Calculated properties

CoCuSi (#62), ISPIN = 1 | r²SCAN | energy of formation: -0.17 eV/atom
Ta7Rh6B8 (#175) | r²SCAN | energy of formation: -0.71 eV/atom